r2SCAN meta-GGA gives a (110)-oriented surface of Ti5VC3 (titanium vanadium carbide) [#12] (Ti-terminated, with Ti and 2 C beneath) an electron work function of 3.5 eV.
r²SCAN with HSE06 band edges predicts that a vacancy on the O sublattice (VO) in SnTe3O8 [#206] (16c site (0.17, 0.17, 0.17), most favorable growth conditions for this defect) (remark: further charges may be stable) has a defect formation energy with E_F halfway between the VBM and CBM of 0.80 eV.
r²SCAN+rVV10 gives a neutral vacancy on the Te sublattice (VTe) in Cu2InAlTe4 (copper indium aluminum telluride) [#121] (Te-rich chemical potentials) a ΔE_f without atomic relaxation of 3.86 eV and a change in total magnetization of 0.0 Bohr magnetons.
DD-RSH-CAM gives an Al-on-N antisite (AlN) in Al17O21N3 [#1] (1a (0.48, 0.24, 0.51)) (remark: further charges may be stable) a (1−/2−) charge transition level above the VBM of 6.36 eV and a (1−/2−) charge transition level below the CBM of 1.17 eV.
r²SCAN+rVV10 with HSE06 band edges predicts that a Se-on-Sb antisite (SeSb) in SnGa4Sb2Se [#121] has a (1+/0) charge transition level above the VBM of 0.67 eV and a (1+/0) charge transition level below the CBM of 0.00 eV.
r²SCAN with HSE06 band edges gives substitutional Cl on the O site (ClO) in β-Mo2HfO8 (Wyckoff site 8f, x = 0.13, y = 0.46, z = 0.66) (remark: further charges may be stable) a (1+/0) charge transition level above the VBM of 2.87 eV and a (1+/0) charge transition level below the CBM of 1.50 eV.
r2SCAN meta-GGA predicts that BaSi2O5(210) surface [#62] (terminated by a half-occupied layer of O, with O and Ba beneath) has a vertical relaxation of surface oxygen (negative towards the centre of the slab) of -0.10 Å.
HSE06 hybrid DFT gives NiF3 (nickel fluoride) [#12] a calculated monolayer band gap of 3.21 eV.
r2SCAN meta-GGA gives cubic perovskite HgCsF3(110) surface (terminated by a half-occupied layer of F, with CsHgF beneath, from the bulk band edges) a CBM depth below vacuum of 5.6 eV.
r²SCAN with HSE06 band edges predicts that an O self-interstitial (O_i) in NdI3O9 [#14] has a zero-phonon energy for hole capture at a centre of charge -1 of 2.70 eV and a relaxation energy for hole capture in charge state -1 of 2.43 eV.
HSE06 hybrid DFT gives Cu2SiSe2S(310) surface [#36] (terminated by Se (out of SiSe2S), with Cu, SiSeS (out of SiSe2S) and Cu beneath, from the bulk band edges) a valence band maximum below the vacuum level of 5.7 eV.
r2SCAN meta-GGA gives CuGe2As3(011) surface [#44] (As-terminated, with Ge beneath) an electron work function of 5.2 eV.
r²SCAN with HSE06 band edges gives interstitial Li (Li_i) in Sc2Se3 (scandium selenide) [#70] a (1+/0) charge transition level above the VBM of 1.44 eV and a (1+/0) charge transition level below the CBM of 0.02 eV.
r²SCAN+rVV10 predicts that the (001) surface of Hg2Cd3SeS4 [I-4m2] (ending in half a plane of Hg over Se, from the bulk band edges) has a valence band maximum below the vacuum level of 5.5 eV.
r2SCAN meta-GGA predicts that Ba6Si2O(010) surface [#14] (Ba-terminated, with Ba and Si beneath) has an electron work function of 1.9 eV.
r²SCAN with HSE06 band edges predicts that a Cu self-interstitial (Cu_i) in CuLiCO3 [#14] (in the growth regime where the defect forms most readily) (remark: further charges may be stable) has a defect formation energy with E_F halfway between the VBM and CBM of 3.26 eV.